the reaction CoO(acac)* → Co(acac)* + O* on Co(0001) (acac: acetylacetonate) was studied in rev-vdW-DF2 (remark: this method puts whole depositions too far uphill), where its reaction energy (each species adsorbed separately) equals 0.05 eV.

Within optB88-vdW//rev-vdW-DF2, Ru(0001): cyclo[C(CH2CH3)CH2CH2CH2CH2]* → cyclo[C(CH2CH3)CH2CH2CH2CH]* + H* (remark: not checked against measurements) is found to have a reaction energy (each species adsorbed separately) of -0.65 eV.

the reaction Al(CH3)2ClI* + ScI2* → Al(CH3)ClI* + Sc(CH3)I2* on Al/Sc-terminated Al3Sc(111) was studied in optB88-vdW//rev-vdW-DF2 (remark: this method puts whole depositions too far uphill), where its reaction energy (each species adsorbed separately) equals -0.52 eV.

the reaction Mo((CH3)3CN)2(N(CH3)2)* → Mo((CH3)3CN)2* + N(CH3)2* on Si-terminated Mo3Si(110) was studied in RPBE//rev-vdW-DF2 (remark: this method puts whole depositions too far uphill), where its reaction energy (each species adsorbed separately) equals -0.55 eV.

Within r²SCAN+rVV10//rev-vdW-DF2, cyclo[CCCH2CHCHCHCHCH]* → CH2CHCHCHCHCHCC* on Cu(111) (remark: not checked against measurements) is found to have a reaction energy (each species adsorbed separately) of 0.14 eV.

Within RPBE//rev-vdW-DF2, the reaction CoCp(CO)2* → Co(cyclo[CCHCHCHCH])(CO)2* + H* on Si-terminated CoSi2(111) (remark: this method puts whole depositions too far uphill) is found to have a reaction energy (each species adsorbed separately) of 0.11 eV.

Within rev-vdW-DF2//r²SCAN+rVV10, the reaction Cl* + H* → HCl(g) (recombinative desorption; both atoms leave one Ge atom) with both atoms from the first of two neighbouring top atoms that aren't dimerised (GeH-Cl and GeH-H) on otherwise H-terminated Ge(001)-2×1 with +1.5% in-plane strain (periodic surface cell, 2.64 nm²) (remark: not checked against measurements) is found to have a reaction energy (to the separated products) of 1.21 eV, a reaction energy (to the adsorbed products, before desorption) of 1.01 eV and a desorption energy of the gaseous product of 0.20 eV.

Within RPBE//r²SCAN+rVV10, the reaction O-H* + O-Si(SiCl3)Cl2* → (O)2Si(SiCl3)Cl* + HCl (later ligand exchange; following O-H* + Si2Cl6 → O-Si(SiCl3)Cl2* + HCl; the grafted Si is bonded to one O of the surface; SiCl3 = trichlorosilyl) on 2×1-reconstructed Si(100) with OH and H sharing each dimer and no alternation of the OH side along the row (periodic surface cell, 1.18 nm²) (remark: not checked against measurements; may be largely strain) is found to have a reaction energy (to the separated products) of 0.35 eV and a reaction energy (to the adsorbed products, before desorption) of 1.19 eV.